Calculated properties

| Compound | System | Method | Remark | Mean IE of the two faces [eV] | Electron affinity χ (two-surface average) [eV] | Calculated band gap (counting any surface states) [eV] |
|---|---|---|---|---|---|---|
| unsupported 6-cation-layer (100) slab cleaved from ferroelectric o-HfO₂ (Pca21) | polar axis: c, biaxial strain: +1.5%, adsorbates: none | r²SCAN+rVV10 | not checked against measurements; it may have no barrier to the lower form; only metastable; the k-mesh can miss a band edge | 7.50 | 3.29 | 4.22 |